Relaxed structures from a DFT study of interstitial H near the interface of amorphous Al2O3 on β-Ga2O3(-201)

They can include metastable forms and reference structures, such as a clean host or a free molecule. Learned potentials proposed many of the starting structures, and made any amorphous part.

A periodic cell (Al96Ga120HO324, charge +1), relaxed in HSE06:
541
Lattice="10.9108 10.5813 0 -10.2616 10.5813 0 0 0 25.3893" pbc="T T T"
Al 0.459 9.94 0.023
Al 0.785 20.521 0.026
Ga -4.619 8.687 0.114
Ga 5.968 8.69 0.111
Ga 3.67 6.665 0.208
Ga 3.994 17.245 0.216
Ga -0.713 2.258 0.349
Ga -0.389 12.841 0.348
Ga 1.682 4.241 0.431
Ga -2.431 10.73 0.419
Ga 8.158 10.73 0.422
Ga 2.006 14.823 0.435
O 3.369 4.861 0.814
O -5.145 6.949 0.775
O 5.442 6.949 0.77
O 3.692 15.442 0.82
O -2.986 9.084 1.029
O 7.602 9.083 1.027
O 0.983 2.676 1.077
O 0.394 5.521 1.067
O -5.826 9.955 1.107
O 4.759 9.958 1.103
O 1.306 13.258 1.08
O 0.716 16.1 1.073
O -2.198 6.138 1.165
O -0.672 11.053 1.175
O 9.918 11.051 1.175
O -6.381 12.493 1.238
O 4.203 12.494 1.238
O -4.054 14.598 1.154
O 6.527 14.601 1.158
O -1.874 16.718 1.168
O 2.609 7.694 1.287
O -0.104 8.498 1.315
O -8.741 10.429 1.323
O 1.841 10.432 1.318
O -3.613 12.015 1.266
O 6.973 12.018 1.262
O 2.935 18.273 1.298
O 0.223 19.075 1.321
O -1.773 3.388 1.416
O -1.44 13.966 1.427
Ga -4.139 5.892 2.011
Ga -3.811 16.475 2.003
Ga -5.928 14.347 2.073
Ga 4.659 14.348 2.079
Ga 1.033 7.192 2.238
Ga -1.902 8.031 2.18
Ga -7.373 9.28 2.163
Ga 3.211 9.282 2.153
Ga -8.191 12.187 2.229
Ga 2.396 12.189 2.228
Ga -1.575 18.615 2.183
Ga 1.36 17.774 2.252
Ga -5.196 11.376 2.41
Ga 5.389 11.381 2.409
Ga -1.213 4.951 2.473
Ga -2.995 13.485 2.472
Ga 7.59 13.486 2.474
Ga -0.882 15.532 2.475
Ga 0.252 10.115 2.623
Ga 0.579 20.694 2.628
O 4.934 5.317 3.109
O -3.474 7.37 3.146
O 7.111 7.369 3.142
O 5.256 15.899 3.116
O 2.758 3.219 3.154
O 3.081 13.799 3.159
O -0.697 6.721 3.26
O -6.946 10.974 3.303
O 3.635 10.974 3.296
O -4.76 13.11 3.331
O 5.825 13.112 3.332
O -0.373 17.297 3.27
O -2.924 4.642 3.359
O 2.067 6.037 3.427
O -6.302 8.193 3.427
O 4.281 8.195 3.415
O 1.48 8.837 3.405
O -1.337 9.459 3.45
O 9.248 9.46 3.446
O -2.596 15.222 3.359
O 2.393 16.616 3.44
O 1.805 19.417 3.417
O 0.617 1.086 3.48
O -4.14 10.263 3.521
O 6.449 10.264 3.509
O 0.94 11.667 3.483
O -0.071 3.936 3.571
O -1.947 12.358 3.614
O 8.642 12.355 3.603
O 0.254 14.521 3.586
Ga 3.78 6.502 3.938
Ga -4.603 8.54 4.014
Ga 5.981 8.544 4
Ga 4.106 17.081 3.954
Ga -0.584 2.271 4.146
Ga 1.652 4.364 4.058
Ga -0.26 12.855 4.145
Ga 1.982 14.942 4.073
Ga -2.475 10.69 4.152
Ga 8.112 10.691 4.152
Ga -0.828 6.879 5.128
Ga 3.523 11.104 5.15
Ga -0.501 17.454 5.14
Ga -3.024 4.768 5.205
Ga 1.387 8.951 5.239
Ga -7.059 11.1 5.159
Ga -4.887 13.232 5.182
Ga 5.706 13.231 5.189
Ga -2.702 15.355 5.199
Ga 1.711 19.532 5.255
O -1.323 5.21 5.728
O 0.849 7.283 5.742
O 3.066 9.438 5.75
O -5.362 11.549 5.735
O 5.218 11.546 5.716
O -7.514 9.433 5.757
O -3.196 13.674 5.755
O 7.398 13.667 5.751
O -1.004 15.784 5.753
O 1.177 17.857 5.751
O 1.495 4.489 5.927
O 3.67 6.606 5.852
O -4.713 8.71 5.904
O 5.865 8.712 5.888
O 1.821 15.061 5.944
O 3.999 17.183 5.868
O -0.712 2.391 5.997
O -4.167 5.958 5.96
O -1.97 8.051 5.961
O 0.216 10.161 5.983
O -2.572 10.847 6.003
O 8.014 10.841 5.995
O -8.194 12.289 5.971
O 2.394 12.292 5.978
O -0.397 12.972 6.006
O -6.034 14.417 5.951
O 4.556 14.417 5.954
O -3.843 16.543 5.957
O -1.642 18.635 5.954
O 0.541 20.742 5.996
Ga 4.843 5.396 6.924
Ga 1.898 6.231 6.947
Ga 7.053 7.507 6.943
Ga -6.482 8.35 6.943
Ga 4.105 8.357 6.929
Ga 5.182 15.963 6.943
Ga 0.504 1.136 6.984
Ga 2.668 3.256 6.96
Ga -0.301 4.146 6.986
Ga -3.53 7.488 6.962
Ga -1.342 9.575 6.974
Ga 9.236 9.593 6.984
Ga -4.324 10.485 6.983
Ga 6.256 10.493 6.971
Ga 0.844 11.707 6.973
Ga -2.154 12.606 6.977
Ga 8.431 12.613 7.012
Ga 3.011 13.835 6.978
Ga 0.027 14.718 7.001
Ga 2.229 16.811 6.96
O 2.537 7.775 7.945
O 0.916 2.908 7.992
O -1.859 3.58 8.007
O 3.102 5.028 7.98
O 0.346 5.668 7.996
O -5.304 7.131 7.98
O 5.279 7.135 7.968
O -3.12 9.247 8.001
O 7.458 9.238 7.987
O -5.864 9.9 7.983
O 4.713 9.899 7.969
O -0.928 11.345 7.993
O 9.64 11.365 8.005
O 6.868 12.035 7.999
O -3.697 12.057 8.034
O 1.228 13.48 8.007
O 3.431 15.606 7.992
O 0.668 16.237 8.01
O 2.852 18.364 7.953
O -1.566 14.134 8.053
O -2.499 6.433 8.228
O -0.306 8.531 8.235
O -8.718 10.647 8.224
O 1.864 10.641 8.232
O -6.558 12.772 8.207
O 4.044 12.775 8.221
O -4.386 14.922 8.209
O 6.217 14.906 8.22
O -2.171 17.032 8.212
O 0.013 19.108 8.226
Ga -3.009 4.766 8.805
Ga -0.804 6.852 8.798
Ga 1.405 8.943 8.775
Ga -7.024 11.084 8.764
Ga 3.566 11.087 8.767
Ga 5.729 13.231 8.791
Ga -4.897 13.251 8.758
Ga -2.708 15.394 8.771
Ga -0.475 17.438 8.794
Ga 1.711 19.544 8.772
H -2.46 13.009 9.701
Ga 2.983 5.156 9.847
Ga -5.403 7.245 9.845
Ga 5.172 7.26 9.831
Ga 7.358 9.365 9.848
Ga -0.9 11.327 9.824
Ga 0.798 3.04 9.851
Ga -3.241 9.362 9.862
Ga 9.528 11.491 9.861
Ga 1.123 13.634 9.865
Ga 3.321 15.729 9.86
O 0.317 1.354 10.402
O 2.505 3.468 10.392
O 4.68 5.587 10.413
O -3.719 7.687 10.428
O 6.868 7.68 10.407
O -1.538 9.762 10.435
O 9.048 9.805 10.41
O 0.685 11.933 10.426
O 2.821 14.053 10.411
O 5.008 16.165 10.435
O -2.149 12.628 10.531
O -0.356 4.228 10.638
O -6.572 8.431 10.618
O 4.017 8.435 10.625
O 1.271 9.081 10.636
O -4.389 10.572 10.637
O 6.202 10.565 10.618
O -7.122 11.222 10.628
O 3.465 11.208 10.631
O 8.374 12.688 10.64
O -4.912 13.345 10.639
O 1.59 19.667 10.635
O -3.103 4.891 10.674
O 1.839 6.334 10.672
O -0.903 6.978 10.668
O 5.628 13.348 10.657
O -0.035 14.82 10.658
O -2.776 15.432 10.656
O 2.17 16.921 10.664
O -0.592 17.563 10.664
Ga -5.952 9.963 11.62
Ga 4.662 9.979 11.628
Ga -8.909 10.861 11.63
Ga 6.816 12.107 11.649
Ga -1.913 3.652 11.659
Ga 0.268 5.749 11.688
Ga -2.688 6.626 11.716
Ga 2.472 7.863 11.669
Ga -0.479 8.701 11.694
Ga 1.72 10.844 11.653
Ga -3.86 12.091 11.728
Ga -6.747 12.997 11.664
Ga 3.872 12.991 11.665
Ga -4.559 15.116 11.68
Ga 6.032 15.11 11.716
Ga 0.615 16.367 11.683
Ga -2.372 17.244 11.704
Ga 2.79 18.454 11.664
Ga -0.171 19.325 11.667
Ga -1.556 14.345 11.758
O 0.127 10.287 12.611
O -8.281 12.395 12.631
O 2.323 12.393 12.637
O -6.118 14.538 12.64
O 0.445 20.874 12.623
O -4.26 6.074 12.699
O -2.057 8.174 12.667
O -7.706 9.613 12.664
O 2.889 9.599 12.678
O -5.538 11.769 12.731
O 5.065 11.75 12.717
O -3.292 13.846 12.714
O 7.259 13.881 12.739
O 4.453 14.545 12.658
O -3.928 16.641 12.679
O -1.733 18.767 12.659
O -0.868 2.58 12.836
O -1.457 5.416 12.775
O 0.698 7.533 12.799
O -4.899 8.92 12.835
O 5.697 8.902 12.832
O -2.714 11.032 12.797
O 7.852 11.029 12.841
O -0.54 13.14 12.793
O -1.147 16.009 12.783
O 1.009 18.118 12.784
O 1.315 4.671 12.852
O 3.482 6.834 12.948
O 1.623 15.263 12.858
O 3.793 17.429 12.953
Ga 0.82 3.002 13.4
Ga -3.213 9.358 13.412
Ga 7.371 9.36 13.426
Ga -1.023 11.47 13.362
Ga 9.546 11.486 13.357
Ga 1.154 13.579 13.383
Ga 2.98 5.143 13.458
Ga -5.419 7.276 13.467
Ga 5.176 7.265 13.466
Ga 3.296 15.732 13.461
Al -7.795 9.735 14.437
Al 2.803 9.723 14.451
Al -5.597 11.788 14.546
Al 4.997 11.79 14.523
Al -3.361 13.955 14.538
Al 7.216 13.96 14.54
Al -1.44 5.494 14.6
Al 0.57 7.638 14.619
Al -1.112 16.086 14.617
Al 0.888 18.232 14.606
O -6.138 10.148 14.933
O 4.459 10.149 14.938
O -3.956 12.333 14.975
O 6.624 12.34 14.998
O -1.699 14.455 15.046
O -2.036 3.876 15.073
O 0.196 5.969 15.117
O -8.963 10.831 15.141
O 1.625 10.819 15.14
O 0.522 16.564 15.115
O 0.741 2.913 15.223
O 2.17 8.232 15.171
O -3.314 9.501 15.248
O -1.172 11.555 15.183
O 9.414 11.563 15.19
O 1.055 13.474 15.204
O -4.578 15.106 15.201
O 5.996 15.11 15.211
O 2.488 18.824 15.159
O 2.89 5.038 15.262
O -2.565 6.677 15.317
O -5.235 7.375 15.309
O 5.352 7.37 15.307
O 7.27 9.493 15.261
O 3.205 15.62 15.265
O -2.241 17.261 15.317
O -0.597 8.755 15.407
O -6.733 12.889 15.369
O 3.853 12.887 15.361
O -0.275 19.342 15.402
Al -4.144 6.067 15.917
Al -3.817 16.652 15.921
Al -8.411 12.293 16.017
Al 2.181 12.286 16.004
Al -2.954 11.26 16.119
Al 7.633 11.261 16.122
Al -6.197 14.478 16.111
Al 4.389 14.476 16.11
Al -0.942 2.735 16.216
Al -5.019 9.055 16.165
Al 5.57 9.055 16.169
Al -0.084 10.354 16.182
Al 10.5 10.36 16.178
Al -0.609 13.315 16.209
Al -2.126 8.291 16.431
Al 8.462 8.306 16.44
Al 1.367 5.156 16.453
Al 1.701 15.75 16.456
Al 2.339 8.315 16.98
O -4.628 10.72 17.039
O -2.293 12.863 17.028
Al 2.663 18.903 16.967
O 0.112 1.377 17.122
O 5.967 10.71 17.057
O 0.435 11.956 17.118
O 8.297 12.846 17.057
O -0.096 4.172 17.187
O -1.87 10.218 17.241
O 8.72 10.209 17.24
O 0.236 14.754 17.176
O 1.499 6.787 17.345
O -3.832 8.093 17.338
O 6.753 8.081 17.341
O -6.634 9.05 17.251
O 3.952 9.048 17.254
O 1.83 17.376 17.345
O 2.664 4.188 17.433
O -3.657 5.254 17.393
O 2.991 14.774 17.435
O -3.325 15.832 17.39
O 1.04 9.466 17.453
O -7.659 11.612 17.548
O 2.928 11.612 17.542
O 1.364 20.048 17.451
O -1.28 7.193 17.708
O -5.163 14.107 17.666
O 5.422 14.102 17.67
O -0.951 17.776 17.707
Al -6.17 10.719 17.912
Al 4.418 10.72 17.914
Al -3.281 13.988 18.078
Al 7.3 13.985 18.086
Al -9.187 11.012 18.29
Al 1.403 11.014 18.287
Al -2.38 5.943 18.364
Al -2.052 16.528 18.363
Al 3.818 4.119 18.733
Al 0.324 7.413 18.696
Al 4.144 14.701 18.734
Al 0.654 18 18.696
Al -2.472 11.104 18.833
Al 8.113 11.113 18.828
Al -0.372 4.103 18.918
Al -0.04 14.686 18.91
O -2.123 4.254 18.973
O -1.791 14.836 18.965
Al -3.96 8.265 19.115
Al 6.627 8.267 19.116
O -3.632 12.492 19.151
O 6.949 12.494 19.163
O 0.108 5.743 19.559
O 2.107 7.907 19.616
O 0.438 16.325 19.555
O 2.429 18.487 19.623
O 4.172 5.564 19.669
O -3.109 6.801 19.722
O -5.665 8.34 19.71
O 4.923 8.34 19.711
O -3.042 9.623 19.712
O 7.545 9.627 19.709
O -5.89 11.021 19.659
O 4.689 11.023 19.662
O 4.497 16.146 19.672
O -2.783 17.382 19.722
O 0.457 2.871 19.859
O -0.282 8.582 19.922
O -1.126 11.262 19.9
O 9.46 11.264 19.898
O 0.783 13.454 19.855
O 0.042 19.165 19.923
O -9.102 10.756 19.957
O 1.483 10.757 19.955
O -6.779 13.517 19.998
O 3.806 13.519 20.001
Al 3.608 7.178 20.121
Al 3.932 17.759 20.122
Al -5.043 12.644 20.272
Al 5.538 12.645 20.278
Al 1.933 3.063 20.818
Al 1.231 9.105 20.841
Al -6.174 9.712 20.793
Al 4.411 9.712 20.792
Al 2.257 13.647 20.818
Al 1.555 19.686 20.844
Al -0.066 1.272 20.908
Al -1.526 9.597 20.872
Al 9.059 9.6 20.869
Al 0.259 11.854 20.907
O -4.456 14.296 20.966
O 6.128 14.297 20.973
Al 5.026 5.296 21.342
Al 0.318 5.813 21.307
Al 5.349 15.878 21.346
Al 0.644 16.396 21.305
Al -2.604 6.49 21.397
Al -2.278 17.072 21.397
O 1.659 4.654 21.666
O 1.983 15.236 21.668
O -1.353 5.231 21.838
O -6.497 6.862 21.804
O 4.09 6.861 21.802
O -7.674 9.424 21.763
O 2.911 9.423 21.761
O -1.027 15.812 21.837
O -1.94 8.024 21.921
O 0.011 10.236 21.921
O -1.615 18.606 21.92
O 0.335 20.817 21.921
O 1.562 1.824 21.955
O 0.902 7.312 21.999
O -4.855 12.051 21.968
O 5.728 12.051 21.973
O 1.884 12.406 21.955
O 1.226 17.894 22.002
O -4.183 6.238 22.078
O 6.404 6.238 22.075
O -5.051 9.319 22.084
O 5.535 9.319 22.083
O -1.099 2.204 22.245
O -0.775 12.786 22.244
O -2.444 10.531 22.333
O 8.142 10.53 22.333
Al -4.106 10.645 22.75
Al 6.48 10.645 22.75
O 4.283 4.403 22.762
Al -5.106 7.645 22.823
Al 5.48 7.645 22.821
Al -4.661 13.71 22.756
Al 5.925 13.712 22.761
O 4.606 14.986 22.767
Al -1.704 3.73 22.904
Al -1.379 14.312 22.903
Al 2.642 4.757 23.164
Al -1.002 11.223 23.216
Al 9.585 11.222 23.218
Al 2.965 15.34 23.167
O -3.402 3.691 23.493
O -3.078 14.272 23.488
Al -7.486 9.408 23.553
Al 3.1 9.409 23.551
Al 1.728 1.719 23.677
Al 0.973 7.369 23.729
Al -1.964 8.301 23.665
Al 2.052 12.301 23.676
Al 1.297 17.95 23.732
Al -1.639 18.883 23.664
O -3.672 7.972 23.985
O 6.914 7.971 23.983
O 2.049 3.409 24.146
O -7.216 11.111 24.1
O 3.369 11.112 24.099
O 2.371 13.99 24.147
O 2.19 6.131 24.21
O -0.726 7.046 24.239
O -6.323 8.158 24.186
O 4.262 8.158 24.183
O 2.513 16.712 24.216
O -0.402 17.626 24.24
O 1.524 8.949 24.261
O 1.85 19.529 24.265
O 0.234 1.026 24.362
O -0.848 4.151 24.414
O -1.174 9.728 24.407
O 9.415 9.726 24.407
O 0.556 11.609 24.361
O -4.999 12.993 24.403
O 5.588 12.995 24.407
O -0.528 14.731 24.417
O -4.401 10.497 24.503
O 6.184 10.496 24.501
O -2.007 12.254 24.686
O 8.581 12.251 24.685
Al -5.781 11.551 25.142
Al 4.805 11.551 25.142
Al -3.452 13.454 25.14
Al 7.136 13.453 25.145
Al -1.008 5.663 25.296
Al -0.684 16.245 25.298
